DFT results

r2SCAN ΔSCF on r2SCAN+rVV10 geometries gives a surface Co atom (bonded to 9 Co, and to I of the adsorbate; level with the adsorbate-free surface's top heavy atom; one of 6 alike) beside reacted SiH2I2 (split into SiH (on Co), H (on Co) and 2 × I (on Co)) on clean Co(0001) (adsorbed at a surface density of 1.19 × 10¹⁴ per cm²) (remark: its lab check passed, but had no case like this; other products may be lower; about the mean of a spin-split line) a core-level Co 2p3/2 binding-energy shift (relative to the substrate's own line) of -0.12 eV, an initial-state part of the Co 2p3/2 shift (relative to the substrate's own line) of -0.14 eV and a final-state (screening) part of the Co 2p3/2 shift (relative to the substrate's own line) of 0.02 eV.

PBEsol ΔSCF on r2SCAN+rVV10 geometries predicts that a surface Co atom (bonded to 7 Si, and to As of the adsorbate; 0.4 Å below the adsorbate-free surface's top heavy atom) beside intact adsorbed AsH3 on bare CoSi2(111), ending in a Si-Co-Si trilayer (coverage 0.91 per nm²) (remark: its lab check passed, but had no case like this) has a core-level Co 2p3/2 binding-energy shift (relative to the substrate's own line) of -0.08 eV.